Task: estimate the a collision-limit estimate on ωB97M-V//PBE0-D3(BJ) result for the gas-phase reaction Hf(NiPr2)4 → Hf(NiPr2)3 + NiPr2 (remark: not checked against measurements; the functionals disagree widely).
Answer: log10 of the upper limit to the high-pressure-limit rate constant (s⁻¹) at 200 °C -18.6, log10 of the upper limit to the high-pressure-limit rate constant (s⁻¹) at 300 °C -11.6 and log10 of the upper limit to the high-pressure-limit rate constant (s⁻¹) at 400 °C -6.7

Q: What does a collision-limit estimate on ωB97M-V//PBE0-D3(BJ) give for the gas-phase reaction InMe2(OMe) → InMe(OMe) + Me (remark: not checked against measurements)?
A: The log10 of the upper limit to the high-pressure-limit rate constant (s⁻¹) at 200 °C is -10.7, the log10 of the upper limit to the high-pressure-limit rate constant (s⁻¹) at 300 °C is -5.6 and the log10 of the upper limit to the high-pressure-limit rate constant (s⁻¹) at 400 °C is -2.0.

Q: What does a collision-limit estimate on ωB97M-V//PBE0-D3(BJ) give for the gas-phase reaction SnCl2(OH)2 → SnCl(OH)2 + Cl (remark: not checked against measurements)?
A: The log10 of the upper limit to the high-pressure-limit rate constant (s⁻¹) at 200 °C is -22.8, the log10 of the upper limit to the high-pressure-limit rate constant (s⁻¹) at 300 °C is -15.9 and the log10 of the upper limit to the high-pressure-limit rate constant (s⁻¹) at 400 °C is -11.0.

Task: estimate the a collision-limit estimate on ωB97M-V//PBE0-D3(BJ) result for the gas-phase reaction LaCp2I → LaCp2 + I (remark: not checked against measurements).
Answer: log10 of the upper limit to the high-pressure-limit rate constant (s⁻¹) at 200 °C -28.1, log10 of the upper limit to the high-pressure-limit rate constant (s⁻¹) at 300 °C -20.5 and log10 of the upper limit to the high-pressure-limit rate constant (s⁻¹) at 400 °C -15.1

Q: What does a collision-limit estimate on r2SCAN-D4//PBE0-D3(BJ) give for the gas-phase reaction CoCp(CO)(PF3) → CoCp(CO) + PF3 (remark: not checked against measurements)?
A: The log10 of the upper limit to the high-pressure-limit rate constant (s⁻¹) at 200 °C is 0.9, the log10 of the upper limit to the high-pressure-limit rate constant (s⁻¹) at 300 °C is 4.2 and the log10 of the upper limit to the high-pressure-limit rate constant (s⁻¹) at 400 °C is 6.5.

Task: estimate the a collision-limit estimate on ωB97M(2)//PBE0-D3(BJ) result for the gas-phase reaction Ca(OMe)2 → Ca(OMe) + OMe (remark: not checked against measurements).
Answer: log10 of the upper limit to the high-pressure-limit rate constant (s⁻¹) at 200 °C -25.4, log10 of the upper limit to the high-pressure-limit rate constant (s⁻¹) at 300 °C -17.8 and log10 of the upper limit to the high-pressure-limit rate constant (s⁻¹) at 400 °C -12.5

Q: What does a collision-limit estimate on r2SCAN-D4//PBE0-D3(BJ) give for the gas-phase reaction GaH2(NH2) → GaH2 + NH2 (remark: not checked against measurements)?
A: The log10 of the upper limit to the high-pressure-limit rate constant (s⁻¹) at 200 °C is -23.3, the log10 of the upper limit to the high-pressure-limit rate constant (s⁻¹) at 300 °C is -16.1 and the log10 of the upper limit to the high-pressure-limit rate constant (s⁻¹) at 400 °C is -11.1.

Task: estimate the a collision-limit estimate on r2SCAN-D4//PBE0-D3(BJ) result for the gas-phase reaction SiH3Cl → SiH2Cl + H (remark: not checked against measurements).
Answer: log10 of the upper limit to the high-pressure-limit rate constant (s⁻¹) at 200 °C -23.0, log10 of the upper limit to the high-pressure-limit rate constant (s⁻¹) at 300 °C -16.0 and log10 of the upper limit to the high-pressure-limit rate constant (s⁻¹) at 400 °C -11.0

Task: estimate the a collision-limit estimate on r2SCAN-D4//PBE0-D3(BJ) result for the gas-phase reaction SO2Cl2 → SOCl2 + O (remark: not checked against measurements).
Answer: log10 of the upper limit to the high-pressure-limit rate constant (s⁻¹) at 200 °C -26.0, log10 of the upper limit to the high-pressure-limit rate constant (s⁻¹) at 300 °C -18.3 and log10 of the upper limit to the high-pressure-limit rate constant (s⁻¹) at 400 °C -12.9

Task: estimate the a collision-limit estimate on ωB97M(2)//PBE0-D3(BJ) result for the gas-phase reaction Zn(iPrCp)2 → Zn(iPrCp) + iPrCp (remark: not checked against measurements).
Answer: log10 of the upper limit to the high-pressure-limit rate constant (s⁻¹) at 200 °C -6.7, log10 of the upper limit to the high-pressure-limit rate constant (s⁻¹) at 300 °C -1.7 and log10 of the upper limit to the high-pressure-limit rate constant (s⁻¹) at 400 °C 1.8

Task: estimate the a collision-limit estimate on PBE0-D3(BJ) result for the gas-phase reaction RhCp(CO)(PMe3) → RhCp(PMe3) + CO (remark: not checked against measurements; a ground state's spin is unsure).
Answer: log10 of the upper limit to the high-pressure-limit rate constant (s⁻¹) at 200 °C -9.7, log10 of the upper limit to the high-pressure-limit rate constant (s⁻¹) at 300 °C -4.8 and log10 of the upper limit to the high-pressure-limit rate constant (s⁻¹) at 400 °C -1.3

Task: estimate the a collision-limit estimate on PBE0-D3(BJ) result for the gas-phase reaction GeH → Ge + H (remark: not checked against measurements).
Answer: log10 of the upper limit to the high-pressure-limit rate constant (s⁻¹) at 200 °C -14.4, log10 of the upper limit to the high-pressure-limit rate constant (s⁻¹) at 300 °C -9.3 and log10 of the upper limit to the high-pressure-limit rate constant (s⁻¹) at 400 °C -5.7

Task: estimate the a collision-limit estimate on r2SCAN-D4//PBE0-D3(BJ) result for the gas-phase reaction SeMeCl → SeCl + Me (remark: not checked against measurements).
Answer: log10 of the upper limit to the high-pressure-limit rate constant (s⁻¹) at 200 °C -9.2, log10 of the upper limit to the high-pressure-limit rate constant (s⁻¹) at 300 °C -4.6 and log10 of the upper limit to the high-pressure-limit rate constant (s⁻¹) at 400 °C -1.4

Task: estimate the a collision-limit estimate on CCSD(T)//PBE0-D3(BJ) result for the gas-phase reaction CF3Cl → CF3 + Cl (remark: not checked against measurements).
Answer: log10 of the upper limit to the high-pressure-limit rate constant (s⁻¹) at 200 °C -22.0, log10 of the upper limit to the high-pressure-limit rate constant (s⁻¹) at 300 °C -15.1 and log10 of the upper limit to the high-pressure-limit rate constant (s⁻¹) at 400 °C -10.3

Task: estimate the a collision-limit estimate on r2SCAN-D4//PBE0-D3(BJ) result for the gas-phase reaction ZrMeCl3 → ZrCl3 + Me (remark: not checked against measurements).
Answer: log10 of the upper limit to the high-pressure-limit rate constant (s⁻¹) at 200 °C -13.1, log10 of the upper limit to the high-pressure-limit rate constant (s⁻¹) at 300 °C -7.8 and log10 of the upper limit to the high-pressure-limit rate constant (s⁻¹) at 400 °C -4.0

Task: estimate the a collision-limit estimate on r2SCAN-D4//PBE0-D3(BJ) result for the gas-phase reaction TiCl3(OtBu) → TiCl2(OtBu) + Cl (remark: not checked against measurements).
Answer: log10 of the upper limit to the high-pressure-limit rate constant (s⁻¹) at 200 °C -28.8, log10 of the upper limit to the high-pressure-limit rate constant (s⁻¹) at 300 °C -20.7 and log10 of the upper limit to the high-pressure-limit rate constant (s⁻¹) at 400 °C -15.1

Q: What does a collision-limit estimate on r2SCAN-D4//PBE0-D3(BJ) give for the gas-phase reaction ZrH(NMe2)3 → ZrH(NMe2)2 + NMe2 (remark: not checked against measurements)?
A: The log10 of the upper limit to the high-pressure-limit rate constant (s⁻¹) at 200 °C is -19.4, the log10 of the upper limit to the high-pressure-limit rate constant (s⁻¹) at 300 °C is -12.6 and the log10 of the upper limit to the high-pressure-limit rate constant (s⁻¹) at 400 °C is -7.8.

Q: What does a collision-limit estimate on CCSD(T)//PBE0-D3(BJ) give for the gas-phase reaction GeH2(NMe2)2 → GeH(NMe2)2 + H (remark: not checked against measurements)?
A: The log10 of the upper limit to the high-pressure-limit rate constant (s⁻¹) at 200 °C is -20.6, the log10 of the upper limit to the high-pressure-limit rate constant (s⁻¹) at 300 °C is -14.0 and the log10 of the upper limit to the high-pressure-limit rate constant (s⁻¹) at 400 °C is -9.3.

Task: estimate the a collision-limit estimate on CCSD(T)//PBE0-D3(BJ) result for the gas-phase reaction InFCl2 → InFCl + Cl (remark: not checked against measurements).
Answer: log10 of the upper limit to the high-pressure-limit rate constant (s⁻¹) at 200 °C -21.8, log10 of the upper limit to the high-pressure-limit rate constant (s⁻¹) at 300 °C -15.0 and log10 of the upper limit to the high-pressure-limit rate constant (s⁻¹) at 400 °C -10.2

Task: estimate the a collision-limit estimate on PBE0-D3(BJ) result for the gas-phase reaction InF3(py) → InF3 + pyridine (py: pyridine) (remark: not checked against measurements).
Answer: log10 of the upper limit to the high-pressure-limit rate constant (s⁻¹) at 200 °C 0.5, log10 of the upper limit to the high-pressure-limit rate constant (s⁻¹) at 300 °C 3.4 and log10 of the upper limit to the high-pressure-limit rate constant (s⁻¹) at 400 °C 5.4

Task: estimate the a collision-limit estimate on PBE0-D3(BJ) result for the gas-phase reaction Cd(OH) → Cd + OH (remark: not checked against measurements).
Answer: log10 of the upper limit to the high-pressure-limit rate constant (s⁻¹) at 200 °C -0.5, log10 of the upper limit to the high-pressure-limit rate constant (s⁻¹) at 300 °C 2.1 and log10 of the upper limit to the high-pressure-limit rate constant (s⁻¹) at 400 °C 4.0

Task: estimate the a collision-limit estimate on r2SCAN-D4//PBE0-D3(BJ) result for the gas-phase reaction Rh(acac)(cod) → Rh(acac) + cod (acac: acetylacetonato, cod: 1,5-cyclooctadiene) (remark: not checked against measurements; a ground state's spin is unsure).
Answer: log10 of the upper limit to the high-pressure-limit rate constant (s⁻¹) at 200 °C -23.1, log10 of the upper limit to the high-pressure-limit rate constant (s⁻¹) at 300 °C -15.4 and log10 of the upper limit to the high-pressure-limit rate constant (s⁻¹) at 400 °C -10.0

Task: estimate the a collision-limit estimate on CCSD(T)//PBE0-D3(BJ) result for the gas-phase reaction ScCp2(NH2) → ScCp2 + NH2 (remark: not checked against measurements).
Answer: log10 of the upper limit to the high-pressure-limit rate constant (s⁻¹) at 200 °C -25.6, log10 of the upper limit to the high-pressure-limit rate constant (s⁻¹) at 300 °C -18.0 and log10 of the upper limit to the high-pressure-limit rate constant (s⁻¹) at 400 °C -12.6

Q: What does a collision-limit estimate on ωB97M-V//PBE0-D3(BJ) give for the gas-phase reaction SiEt(OMe)3 → SiEt(OMe)2 + OMe (remark: not checked against measurements)?
A: The log10 of the upper limit to the high-pressure-limit rate constant (s⁻¹) at 200 °C is -37.0, the log10 of the upper limit to the high-pressure-limit rate constant (s⁻¹) at 300 °C is -27.1 and the log10 of the upper limit to the high-pressure-limit rate constant (s⁻¹) at 400 °C is -20.2.